Calculated properties

A C atom (bonded to 3 H and Si; one of 3 alike) of intact adsorbed SiMe3(OMe) on CoSi2(111) (bare, Si-Co-Si termination) (at a coverage of 0.91/nm²) was studied in PBEsol ΔSCF on r2SCAN+rVV10 geometries (remark: not checked against measurements; the hole is probably overscreened in this small cell), where its core-level C 1s binding-energy shift (relative to C bonded to 3 H and Si in gaseous SiMe3(OMe), after adding the adsorbate-free surface's work function) equals -0.24 eV.

Within RPBE + dilute-defect thermodynamics, V_{Si} in Pt2Si (diplatinum silicide) (I4/mmm) (remark: the same calculation in r2SCAN missed its lab check on diffusion in compounds) is found to have an effective (Arrhenius) formation energy at 300 °C (stoichiometric crystal) of 1.05 eV, an effective (Arrhenius) formation energy at 300 °C (0.2 at.% excess Pt) of 0.00 eV and an effective (Arrhenius) formation energy at 300 °C (0.2 at.% excess Si) of 2.82 eV.

Within HSE06+rVV10 on r2SCAN+rVV10 geometries, an isolated Cr atom on suspended defect-free single-layer h-BN, strained 4% biaxially in tension (remark: not checked against measurements; assumes that the spin changes freely) is found to have a barrier to pass through the sheet from where it lands of 4.93 eV.

Within r2SCAN on r2SCAN+rVV10 geometries, intact adsorbed CpH on pristine NiAl(110) (at a coverage of 1.08/nm²) is found to have a work function with the adsorbate of 3.80 eV.

an isolated pair of neutral Mo and Pb atoms (lowest electronic state found, spin-unrestricted) was studied in scalar-relativistic r2SCAN, where its expectation value of S² (1.5 Å apart) equals 2.02, its expectation value of S² (1.6 Å apart) equals 6.10, its expectation value of S² (1.8 Å apart) equals 6.14, its expectation value of S² (2 Å apart) equals 6.26, its expectation value of S² (2.2 Å apart) equals 6.52 and its expectation value of S² (2.4 Å apart) equals 6.88.

Within r2SCAN, an O vacancy near the interface of Si4O5N2 on Si(001) (4.7 Å into the amorphous Si4O5N2 from interface 1, total charge +1, reaction: among the atoms of Si-H-Si, a step that breaks Si-H and forms N-H) (remark: one path at one site in one model; the products have a lower arrangement; not checked against measurements) is found to have a reaction energy (final less initial state) of 1.86 eV.

Within HISS, a Si dangling bond (backed by three O) near the interface of SiO2 on the polar faces of 4H-SiC (4.6 Å into the amorphous SiO2 from interface 1, the Si face, (0001), of 4H-SiC against SiO2, total charge 0, reaction: Si-H + HCl → Si-Cl + H2) (remark: one path at one site in one model; an end point may not be fully relaxed; not checked against measurements) is found to have an energy of the initial state relative to the neutral passivated site alone and HCl in the gas of 0.31 eV, an energy of the transition state relative to the neutral passivated site alone and HCl in the gas of 2.13 eV and a reaction energy from separated reactants to separated products of -0.42 eV.

Within LAK on r2SCAN geometries, a Zn atom (bonded to 4 O; 2.26 Å from the defect) at interstitial H (charge -1; as a hydroxyl; nearest metals Zn at 2.3 Å, Zn at 2.4 Å, In at 2.5 Å, Ga at 2.6 Å and Ga at 2.8 Å) in amorphous indium gallium zinc oxide with an atomic ratio of In:Ga:Zn = 1:1:2 (remark: such values missed their lab check; a learned potential made the glass; it may ionize in a larger cell; metals trap two of the electrons, and in HSE06 such forms are almost never as stable as charge +1) is found to have a quadrupole coupling C_Q of ⁶⁷Zn of -14.0 MHz.

the gas-phase dissociation SnF4 → SnF3 + F was studied in B2GP-PLYP-D3(BJ)//ωB97X-D3(BJ) (remark: not checked against measurements), where its bond dissociation energy at 0 K equals 4.50 eV.

solid Zn(C9H16NO)2 (C9H16NO has SMILES CCCCN=C(C)C=C(C)[O-]) (2 formula units per primitive cell of the P-1 molecular crystal) was studied in rev-vdW-DF2 (remark: this method missed its lab check on differences between like compounds; this functional's sublimation energies depend on the pseudopotentials), where its static sublimation energy (no vibrations) equals 149.2 kJ/mol, its sublimation enthalpy at 298 K equals 145.1 kJ/mol, its energy to separate the crystal into unrelaxed molecules equals 161.5 kJ/mol and its energy change of a free molecule on relaxing from its shape in the crystal equals -12.3 kJ/mol.

Within scalar-relativistic LDA, an isolated pair of neutral O and Zn atoms (lowest electronic state found, relative to the separate atoms) (remark: not checked against measurements) is found to have an interaction energy (0.9 Å apart) of 48.19 eV, an interaction energy (1 Å apart) of 26.97 eV, an interaction energy (1.1 Å apart) of 13.89 eV, an interaction energy (1.2 Å apart) of 6.015 eV, an interaction energy (1.3 Å apart) of 1.444 eV and an interaction energy (1.4 Å apart) of -1.060 eV.

A Ga atom (bonded to 5 O; 3.95 Å from the defect) at an O vacancy (charge +2; the missing O was bonded to 2 In, 1 Ga and 1 Zn; nearest metals Zn at 1.8 Å, Ga at 2.5 Å, In at 2.6 Å, In at 2.7 Å and Zn at 3.5 Å) in amorphous indium gallium zinc oxide with an atomic ratio of In:Ga:Zn = 4:2:3 was studied in HSE06 on r2SCAN geometries (remark: such values missed their lab check; a learned potential made the glass; the structure isn't a minimum in HSE06), where its quadrupole coupling C_Q of ⁷¹Ga equals 17.9 MHz.

Within binary-encounter-Bethe (BEB) theory on Hartree-Fock orbitals with an ωB97M-V threshold, gaseous Zr(NEtMe)4 (name: tetrakis(ethylmethylamido)zirconium (TEMAZ)) (remark: not checked against measurements; Hartree-Fock's electronic state may differ from DFT's) is found to have a total electron-impact ionization cross section at 50 eV of 43.1 Å², a total electron-impact ionization cross section at 70 eV of 46.0 Å², a total electron-impact ionization cross section at 100 eV of 45.0 Å², a total electron-impact ionization cross section at 200 eV of 35.8 Å², a total electron-impact ionization cross section at 500 eV of 21.0 Å² and a total electron-impact ionization cross section at 1000 eV of 12.8 Å².

Within optB88-vdW//rev-vdW-DF2, the reaction CH2NH* → CH2N* + H* on Si-terminated ZrSi2(021) (axes c < a < b) (remark: not checked against measurements) is found to have a reaction energy (each species adsorbed separately) of -0.41 eV.

Within optB88-vdW//rev-vdW-DF2, the reaction RuO(tmm)* → RuO* + tmm* on Ru(10-11) (tmm: trimethylenemethane) (remark: the same calculation in rev-vdW-DF2 missed its lab check; DFT didn't follow the whole path) is found to have an activation barrier from the adsorbed reactant of 0.63 eV.

amorphous SiOₓ (x = 1.75) containing one interstitial Al atom (charge state +1, averaged over the lowest-energy site in each cell) was studied in r2SCAN (remark: this method missed its lab check; the glass is a bond-switching model), where its distance from Al to its nearest atom equals 1.69 Å.

tetragonal (P42/nmc) ZrO2 with Si on 6.25% of the cation sites (clamped to the polar phase's (111) plane at -1% biaxial strain, in its own lowest orientation, one quasi-random Zr30Si2O64 cell) was studied in PBEsol (remark: the same calculation in r2SCAN+rVV10 missed its lab check; functionals disagree widely), where its mean static permittivity (at fixed strain) equals 263.5, its static permittivity normal to the film (at fixed strain, with its fourfold axis at about 55° to the film's normal) equals 381.3, its lowest principal static permittivity (at fixed strain) equals 20.9, its middle principal static permittivity (at fixed strain) equals 50.4 and its highest principal static permittivity (at fixed strain) equals 719.2.

Within r2SCAN + T-matrix and Boltzmann transport, As on Si's site in 4H-SiC (P63mc) (4H polytype, quasi-cubic (k) Si site, charge +1, no free-carrier scattering, averaged over directions) (remark: this method missed its lab check on dopants that give free carriers; the defect's scattering is probably a little low) is found to have a threshold defect concentration (lowering the lattice thermal conductivity at 300 K by 10%) of 6.5e+18 cm⁻³ and a threshold defect concentration (lowering the lattice thermal conductivity at 300 K by 50%) of 1.2e+20 cm⁻³.

the (100) face of tungsten with one indium atom incorporated substitutionally in its first atomic layer was studied in RPBE on rescaled rev-vdW-DF2 geometries (remark: the same calculation in rev-vdW-DF2 missed its lab check on pure metals), where its substitution energy (In taken from gaseous InH3 minus 3/2 H2, W returned to solid W) equals -3.02 eV and its segregation energy (from the like site 4.6 Å deep, negative if this site is favored) equals -3.69 eV.

Within HSE06 at r2SCAN's lattice, H_{i}-Sr_{Hf} in ordered Hf0.5Zr0.5O2 (Pc) (orthorhombic (polar), alternately stacked (001) planes of Hf and Zr, defect charge -1, C1 point symmetry) is found to have a bond length H-O (at the defect) of 0.967 Å and a distance H···O (to the nearest acceptor that the defect's H faces) of 1.956 Å.

The reaction HF(g) → HF(surface, split or whole) on HF/SiO2(0001) (α-quartz, 1.4 molecules nm⁻² adsorbed on the clean siloxane-bridged surface) (A = 1.44 nm² per surface cell) was studied in r2SCAN+rVV10 (remark: not checked against measurements; a rebuilt layer, which a real surface needn't reach), where its mean reaction energy (from zero up to this coverage) equals -1.39 eV and its mean reaction energy (from 0.7 per nm² up to this coverage) equals -1.37 eV.

Within ωB97M-V/SMD//B3LYP-D4 with no outer waters, the aqueous species Ni(C6H6NO6)(H2O)2⁻ (octahedral, triplet, ligand bound by 1 amine N and 3 carboxyl O; ligand, in any protonation state: nitrilotriacetate) is found to have an intrinsic atomic orbital charge on Ni of 1.35 e, an intrinsic atomic orbital charge on the nitrilotriacetate ligand of -2.52 e, a mean intrinsic atomic orbital charge per water ligand of 0.08 e, an intrinsic atomic orbital charge on the most positive H of 0.432 e and a spin population on Ni of 1.74.

Within scalar-relativistic r2SCAN, a two-atom system of uncharged Cl and Cs in free space (in the lowest electronic state located) is found to have an energy of the next electron configuration found above the lowest (0.35 Å apart) of 0.88 eV, an energy of the next electron configuration found above the lowest (0.45 Å apart) of 0.40 eV, an energy of the next electron configuration found above the lowest (0.5 Å apart) of 0.72 eV, an energy of the next electron configuration found above the lowest (0.8 Å apart) of 0.22 eV, an energy of the next electron configuration found above the lowest (0.9 Å apart) of 0.77 eV and an energy of the next electron configuration found above the lowest (1 Å apart) of 0.66 eV.

Within r2SCAN+rVV10 + spin-orbit coupling, F adatom on freestanding monolayer 1T-PtSe2 (remark: such values missed their lab check) is found to have a transition level above valence band (+1/0) of 0.11 eV, a transition level below conduction band (+1/0) of 1.28 eV, a transition level relative to the vacuum level (+1/0) of -5.64 eV, a transition level above valence band (0/-1) of 0.81 eV, a transition level below conduction band (0/-1) of 0.59 eV and a transition level relative to the vacuum level (0/-1) of -4.95 eV.

gaseous BMe(NEt2)⁻ (singlet, anion of: (diethylamido)(methyl)boron) was studied in ωB97X-D3(BJ) (remark: more diffuse functions might bind the anion more; the ion is at best metastable), where its B-C distance (center to ligand) equals 1.621 Å, its B-N distance equals 1.440 Å and its C-B-N angle equals 113 degrees.

Within r2SCAN+rVV10//rev-vdW-DF2, the surface reaction Mo(acac)2(ads) + H(ads) → Mo(acac)(ads) + Hacac(ads) on Mo(321) (Hacac: acetylacetone (enol), acac: acetylacetonate) (remark: the same calculation in rev-vdW-DF2 missed its lab check; a much lower path may exist; DFT didn't follow the whole path) is found to have an activation barrier from the separately adsorbed reactants of 2.70 eV.

Within RPBE at r2SCAN's lattice, Ca on Ga's site next to P on N's site in wurtzite GaN (P63mc) (charge +1, C1 symmetry, local vibrational mode: the 2nd highest of 3, in a phonon gap) (remark: its lab check passed, but had no case like this) is found to have a harmonic wavenumber of 437 cm-1.

a Si dangling bond back-bonded to three C atoms near the Al2O3/4H-SiC(0001) interface (depth 0.9 Å in the 4H-SiC, Al2O3 on Si-face (0001), interface 1) was studied in HISS (remark: one site in one model; the same calculation in HSE06 failed its lab check), where its effective correlation energy U (charge 0) equals 1.04 eV.

a two-atom system of uncharged Nb and Ir in free space (lowest-lying state found, measured from the free-atom dissociation limit) was studied in scalar-relativistic Hartree-Fock (remark: not checked against measurements), where its interaction energy (0.8 Å apart) equals 656.8 eV, its interaction energy (0.9 Å apart) equals 390.1 eV and its interaction energy (1 Å apart) equals 234.2 eV.

As on O's site in beta-Ga2O3 (C2/m) (on the O site with 3 Ga neighbours at a mean 1.91 Å, net spin 1 μB at charge +2 and 0 μB at charge +1, in a metastable form at charge +1) was studied in HSE06 (remark: one charge is never the lowest (negative U); the host also self-traps holes; such values missed their lab check), where its emission width at 0 K (hole capture at charge +1) equals 0.49 eV.

the gas-phase dissociative ionization e⁻ + AlF3(py) → AlF2(py)⁺ + F + 2 e⁻ (py: pyridine) was studied in PBE0-D3(BJ)//ωB97X-D3(BJ) (remark: not checked against measurements), where its thermochemical threshold energy at 0 K equals 12.53 eV.

the addition channel of the gas-phase RuO4 + BH3 reaction leading to RuH(O)3(BH2O) was studied in PW6B95-D3(BJ)//ωB97X-D3(BJ) (ωB97X-V for some structures) (remark: not checked against measurements; DFT didn't confirm the whole path; spin-contaminated; a lower saddle may exist), where its transition-state enthalpy at 298 K (relative to the separated reactants, singlet path, step 2 of 2) equals -38.1 kJ/mol.